First-principles data

tetragonal (P42/nmc) HfO2 with Ca on 9.38% of the cation sites and compensating vacancies on 4.69% of the O sites, stress-free, one quasi-random Hf29Ca3O61 cell by r²SCAN+rVV10 (remark: the tetragonal cell is distorted, and is tetragonal only on average; nearer to cubic than to tetragonal) → mean atomic charge of Ca from Bader analysis 1.60 e, mean atomic charge of Hf from Bader analysis 2.73 e, mean atomic charge of O from Bader analysis -1.37 e